Computed values

When the reaction [C2H3O2]* + HfCp(NMe2)3 → NMe2* + [C2H3O2]Hf(C5H5)(NMe2)2* (HfCp(NMe2)3 = (cyclopentadienyl)tris(dimethylamido)hafnium) at a full inhibitor layer of acetic acid (bound by AcOH → C2H3O2* + ½ H2; 7.4 per nm²) on W(110) (clean surface) (1.48 nm² cell, gas at 10 Pa) is calculated with transition-state theory on rev-vdW-DF2//r²SCAN+rVV10 (remark: not checked against measurements; from a constrained structure, not a true saddle; the final products' energy is unknown; with estimated vibrations), the log10 of the net turnover frequency in s⁻¹ at 150 °C, neglecting competing reactions is -102.3, the log10 of the net turnover frequency in s⁻¹ at 250 °C, neglecting competing reactions is -84.1 and the log10 of the net turnover frequency in s⁻¹ at 350 °C, neglecting competing reactions is -71.7. We ran r²SCAN on substitutional Sb next to substitutional B in diamond cubic Si (charge 0, C3v symmetry) and found that its average B–Si bond length (3 bonds of the defect B, 64-site supercell, single k-point) is 2.078 Å and its total spin magnetic moment is 0 μ_B. We ran r²SCAN on an H atom (of a hydroxyl; nearest O at 1.003 and 1.71 Å; its O has Zn at 1.94 Å (which has 4 O), Zn at 2.05 Å (4 O), Zn at 2.07 Å (4 O)) at interstitial H (charge +1; as a hydroxyl; nearest metals Zn at 2.4 Å, Zn at 2.4 Å, Zn at 2.6 Å, Zn at 2.8 Å and Zn at 2.8 Å) in non-crystalline Ga-Zn oxide of metal composition Ga:Zn = 1:5 (remark: such values missed their lab check, which had only other elements; a learned potential made the glass; includes a lasting rearrangement of the glass) and found that its C_Q(²H) is 0.187 MHz and its asymmetry ηQ of the quadrupole coupling tensor is 0.06. When an O atom (neighbours Zn at 2.10 Å (which has 6 O), In at 2.11 Å (6 O), In at 2.20 Å (5 O), In at 2.28 Å (6 O)) in amorphous phase of In-Ga-Zn-O with 2:1:2 cation stoichiometry (defect-free, quenched sample 4, 1 eV broadening, energy scale calibrated to ZnO's measured peak) is calculated with r²SCAN with half a core hole (remark: such values missed their lab check; a learned potential made the glass), the O K-edge XANES peak energy (peak 5 of 5) is 545.9 eV. When Co5 cluster on Ta(110) (lowest heaped or upright form) is calculated with r²SCAN+rVV10, the shortest Co-Co distance in the cluster is 2.31 Å, the shortest distance to a surface Ta atom is 2.44 Å, the net Bader charge of the cluster is -1.76 e, the cluster-projected net spin moment, Hirshfeld scheme is 8.5 μ_B and the cluster–support adhesion energy, E_adh (gas-phase cluster fixed in the adsorbed geometry as reference, positive for binding) is 12.74 eV. We ran r²SCAN on wurtzite GaN with Ca on 12.5% of the cation sites and Ti on 12.5% of the cation sites (stress-free, one quasi-random Ga36Ca6Ti6N48 cell) (remark: not checked against measurements) and found that its squared thickness-mode coupling factor k_t² is 3.6 %. We ran GGA-PBEsol on the Rh adatom on Rh-terminated Pnma Rh2Si(100) (ideal cut, lowest-energy termination) (remark: not checked against measurements) and found that its E_form^eff (T = 300 °C, vs. bulk crystal at exact stoichiometry) is 0.56 eV. When interstitial H in a non-crystalline In-Ga-Zn mixed oxide (In:Ga:Zn = 1:1:4 by moles of metal) (156-atom sample no. 6) is calculated with HISS (remark: a learned potential made the glass; the activation energy is too high, to judge by measurements), the long-range Em from the lowest-energy site in the +1 charge state is 1.47 eV. When a surface O atom (bonded to 4 Al; 3.5 Å below the surface's top heavy atom; O-Al 1.83 to 2.13 Å; one of 5 alike) of hydroxylated α-Al2O3(1-102) substrate with 4.1 × 10¹⁴ terminal and 4.1 × 10¹⁴ bridging OH groups per cm² is calculated with HSE06 ΔSCF on r²SCAN+rVV10 geometries, the O 1s photoelectron peak position on a vacuum-referenced binding-energy scale calibrated with one experimental line is 535.49 eV and the O 1s chemical shift referenced to the substrate's own O 1s line is -0.27 eV. We ran optB88-vdW on rev-vdW-DF2 geometries on an ordered monolayer of the sulfonic acid C10H5F17O3S (R-SO3H → RSO3* + ½ H2, R = 1H,1H,2H,2H-perfluorodecyl) on adsorbate-free Cu(111) surface (3.04 molecules per nm², 1 per cell) (remark: not checked against measurements; noisy by about 0.05 eV) and found that its substrate workfunction (WF) before SAM deposition is 5.06 eV. When In on Hf's site in monoclinic HfO2 in P21/c (net spin 2 μB at charge +1 and 1 μB at charge 0) is calculated with HSE (remark: the same atoms are lower as another defect; from an extrapolated curve; such values missed their lab check), the lattice relaxation energy in charge state +1, starting from the relaxed structure of charge state 0 is 1.02 eV and the Huang–Rhys factor in charge state +1, starting from the geometry of charge state 0 is 33. We ran HSE on Cu_i migration in β-Ga2O3 in C2/m (path: the lowest for long-range travel along one line, charge +2) (remark: a rival form or path lies close; the supercell may bias an open shell's anisotropy; not checked against measurements) and found that its minimum eigenvalue of ΔPij = Pij(saddle) − ⟨Pij(ground state)⟩, averaged over orientations, P being the elastic dipole tensor (positive for expansion) is -13.4 eV, its intermediate principal value of the saddle-point elastic dipole tensor relative to the orientation-averaged ground state (positive = expansive) is 3.5 eV and its max. principal value of the migration dipole tensor, transition state minus orientational average of the ground state (> 0 for expansion) is 4.6 eV. We ran r²SCAN on an O atom (bonded to 3 In; 2.93 Å from the defect) at an O vacancy holding two H (charge +2; as one H on metal and a hydroxyl; the missing O was bonded to 1 In, 1 Ga and 2 Zn; nearest metals Ga at 1.8 Å, In at 2.1 Å, Zn at 2.4 Å, Zn at 2.5 Å and In at 3.5 Å) in a-InGaZnO4 obtained at a quenching rate of 270 K ps⁻¹ (remark: not checked against measurements; a learned potential made the glass; without the cell's charged background, about 0.2 eV higher per unit of positive charge; with the core hole its sign may differ) and found that its O 1s binding energy shift in the initial-state approximation, relative to the O mean in the pristine film is 0.20 eV and its defect-induced initial-state shift in the O 1s binding energy of the same atom is 0.31 eV. We ran rev-vdW-DF2 on a parallel bilayer of PtS2 on H-MoTe2 in AbA AbC stacking (sites lettered from the bottom, anions in capitals, strained to a common lattice) (remark: not checked against measurements) and found that its dipole potential step (upper vacuum relative to lower vacuum) is -168.1 mV. We ran r²SCAN on an O atom (neighbours Ga at 1.93 Å (which has 3 O), Zn at 2.03 Å (4 O), In at 2.19 Å (5 O), In at 2.33 Å (7 O); 2.81 Å from the defect) at an O vacancy (charge +1; the missing O was bonded to 1 In, 1 Ga and 1 Zn; nearest metals Ga at 1.6 Å, In at 2.0 Å, Zn at 2.4 Å, Zn at 3.2 Å and Zn at 3.3 Å) in amorphous phase of In-Ga-Zn-O with 1:1:2 cation stoichiometry (remark: a learned potential made the glass; this form is never the stable one in HSE06) and found that its Ns↑ − Ns↓ in the atom's PAW sphere is 0.005 electrons and its p-orbital spin population in the atom's PAW sphere is 0.051 electrons. We ran GGA-PBEsol on w-Zn0.67Mg0.33O with 2.08% S on the anion sublattice (stress-free, one quasi-random Zn32Mg16O47S cell) (remark: not checked against measurements) and found that its unit-cell parameter a is 3.256 Å and its lattice constant c is 5.195 Å. When an oxygen divacancy in quartz-type GeO2 (charge +1, spin 1/2, about C1 symmetry, nucleus: Ge with 3 O at 1.76 to 1.77 Å and 1 Ge at 2.56 Å, 2.56 Å from the atom with the most spin) is calculated with r²SCAN on HSE06 geometries (remark: this charge is never the stable one), the nuclear quadrupole coupling constant CQ of ⁷³Ge is 24.0 MHz and the atomic spin population (Voronoi partitioning) is 0.181 electrons. When bare ZrN(100) with adsorbed AlMe2Cl (coverage 0.73 per nm², intact) is calculated with vdW-DF2, the shortest interfacial Cl-Zr bond, adsorbate Cl to substrate Zr is 2.75 Å. We ran harmonic transition-state theory on RPBE//rev-vdW-DF2 on the splitting of surface-bound C2H4 into surface-bound CH2CH and H on the Al/Sc-terminated (111) face of Al3Sc already carrying 13.8 adsorbed nitrogen atoms per square nanometer (1.16 nm² cell) (remark: the surface itself rearranges; the layer rearranges into a higher form than its reference, and a lower one may exist; the layer rearranges into a lower form than its reference; the layer has a lower arrangement that the search missed; the barrier may be too high, as the path starts above the reactants' lowest state; counts from the reactant's rearranged layer; the top may be too high, as its layer is in a higher form than the reactant's; the layer is metastable) and found that its 300 °C reverse rate constant per site at unit coverages, log10(k/s⁻¹) is -8.7. We ran LAK + Landauer transport on the Al-terminated θ-CuAl2(110) / 7 atomic planes of N-terminated rock-salt TiN(111) / Al-terminated θ-CuAl2(110) junction (listed from the bottom up, matched at 7:19:7 surface cells, strained by up to 1.8%, each crystal's close-packed rows turned from the last one's by 10° then 10°) (remark: the same calculation in r2SCAN missed its lab check on sharp joins of pure metals; an idealized interface; may not be converged; a layer is distorted or partly rebuilt; a lower structure may exist) and found that its AR is 6.60 fΩ m², its mean reflection coefficient for electrons is 85.4 % and its G/A (Landauer) is 0.1295 ×10¹⁵ S/m². When an interstitial H atom in hafnon (HfSiO4) (charge 0, spin 1/2, about C2 symmetry, nucleus: O with 1 Si at 1.63 Å and 2 Hf at 2.12 to 2.26 Å, 2.49 Å from the atom with the most spin, mean of 2 alike) is calculated with DD-PBE0 on HSE06 geometries (remark: this charge is never the stable one), the isotropic part of the ¹⁷O hyperfine tensor is -5.85 MHz, the A_dip(¹⁷O) (A∥ = A_iso + 2A_dip) is -2.74 MHz and the atomic spin population (Voronoi partitioning) is 0.014 electrons. We ran LDA on PBEsol geometries on randomly distributed substitutional Ge on Si sites in NiSi2 in Fm-3m (2.9 per 100 lattice sites, or 4% of the Si sites) and found that its N(EF) is 0.32 states/(eV atom). We ran RPBE on a single Os vacancy on Si-terminated OsSi(111) (CsCl type) (ideal cut, lowest-energy termination) (remark: not checked against measurements; this ideal face wouldn't be stable in equilibrium) and found that its E_form^eff (T = 300 °C, vs. bulk crystal at exact stoichiometry) is 0.44 eV. We ran RPBE//rev-vdW-DF2 on CNH(ads) → CN(ads) + H(ads) on TiN(100) with mixed N/Ti termination and found that its Ea from the adsorbed reactant is 0.51 eV. We ran LAK on r²SCAN geometries on 4H-SiC (P63mc) at a substitutional Al doping level of 3.8×10²⁰/cm³ (0.781% of Si lattice sites) (periodic array of neutral dopants, site beside 4 C (hexagonal), at the undoped r2SCAN lattice, site symmetry 3m, no spin-orbit coupling) (remark: not checked against measurements; another form is close in energy, and other methods may prefer it) and found that its impurity potential seen by holes 0.06 eV from EV at a crystal momentum transfer of 0.31 Å⁻¹ (rms matrix element × V_cell) is 88 eV Å³. We ran ωB97M-V//ωB97X-D3(BJ) on the loss of CO from Rh(CO)(PF3) to give Rh(PF3) in the gas phase (remark: not checked against measurements) and found that its energy required to break the bond at T = 0 K is 1.21 eV. When substitutional Mo on the Zr site in freestanding 1T-ZrS2 monolayer is calculated with rev-vdW-DF2 (remark: such values missed their lab check), the (0/-) thermodynamic transition level above the valence band edge is 0.72 eV, the (0/-) thermodynamic transition level below the conduction band edge is 0.42 eV and the ε(0/-1) vs. vacuum is -5.88 eV. We ran CCSD(T)//PBE0-D3(BJ) on the gas-phase reaction BiH2(OtBu) → BiH2 + OtBu (remark: not checked against measurements) and found that its bond strength as the dissociation enthalpy at T = 298 K is 236.8 kJ/mol. We ran LAK on an O vacancy in a stack of amorphous HfO2 between Ti3AlC(001) electrodes (3.8 Å from the electrode's outer plane at interface 1, in the amorphous HfO2, at a site bonded to 4 Hf, 7.2×10¹³ per cm²) (remark: one site in one model; not checked against measurements) and found that its defect formation energy, EF set by the metal electrode, μ from the total energy of the O2 molecule is 6.45 eV, its oxygen scavenging energy of this site, with the O ending as an interstitial in the electrode interior (negative = favorable) is 2.38 eV, its ΔE(O at this site + existing V_C in electrode → O on the C site), negative if downhill is 0.99 eV and its ΔE(O: this site → nearer interface), negative if favorable is 1.74 eV. When the gas-phase dissociation Si(tBu)Cl2⁻ → Si(tBu)Cl + Cl⁻ is calculated with ωB97M-V//ωB97X-D3(BJ) (remark: not checked against measurements), the dissociation energy D_0 is 2.11 eV. When the gas-phase dissociative electron attachment e⁻ + BCl3(NH3) → BCl2(NH3) + Cl⁻ is calculated with CCSD(T)//ωB97X-D3(BJ) (remark: not checked against measurements), the thermodynamic energy threshold E_thr at 0 K is 1.45 eV. When the gas-phase reaction Ga(dmap) → Ga + dmap (dmap: 1-dimethylamino-2-propoxo) is calculated with a collision-limit estimate on CCSD(T)//PBE0-D3(BJ) (remark: not checked against measurements), the upper limit of log10 k∞ (k∞ in s⁻¹) at 200 °C is -31.9, the upper limit of log10 k∞ (k∞ in s⁻¹) at 300 °C is -23.4 and the upper limit of log10 k∞ (k∞ in s⁻¹) at 400 °C is -17.3.